Calculated properties

HSE06@PBE predicts that an ultrathin sheet of HfZrSn2S8 (Pm) (number of layers: 1) has an ionization potential of 7.14 eV.